Simulation summary

## SnBa2Te4 in P21/c
r2SCAN+rVV10 results
splitting of the top two valence bands: 0.16 eV

## C11H16Cl2HgN4 in P-1
r2SCAN+rVV10 results
splitting of the top two valence bands: 0.00 eV

## thortveitite-type Sc2Ge2O7
r2SCAN meta-GGA results
splitting of the top two valence bands: 0.05 eV

## ordered K0.5Na0.5F in R-3m
r2SCAN meta-GGA results
splitting of the top two valence bands: 0.00 eV

## CdCaF4 in P4/mmm
r2SCAN meta-GGA results
splitting of the top two valence bands: 0.33 eV

## ScSO5H in C2/c
r2SCAN meta-GGA results
splitting of the top two valence bands: 0.00 eV

## C16H12Cl2O2S in P-1
r2SCAN+rVV10 results
splitting of the top two valence bands: 0.01 eV

## C14H10N2O9Zn in C2/c
r2SCAN+rVV10 results
splitting of the top two valence bands: 0.00 eV

## BPSe4 in P222
r2SCAN+rVV10 results
splitting of the top two valence bands: 0.19 eV

## LiBaAlF6 in P21/c
r2SCAN meta-GGA results
splitting of the top two valence bands: 0.00 eV

## ordered Mg0.25Cd0.75Se in P-43m
r2SCAN+rVV10 results
splitting of the top two valence bands: 0.00 eV

## ScBiO3 in Pcca
r2SCAN meta-GGA results
splitting of the top two valence bands: 0.00 eV

## Li6SeBr2Cl2 in C2/m
r2SCAN meta-GGA results
splitting of the top two valence bands: 0.05 eV

## PbAuF4 in P-1
r2SCAN+rVV10 results
splitting of the top two valence bands: 0.17 eV

## C15H12ClFN2O5 in P-1
r2SCAN+rVV10 results
splitting of the top two valence bands: 0.01 eV

## RbK2Al3F12 in R-3m
r2SCAN meta-GGA results
splitting of the top two valence bands: 0.00 eV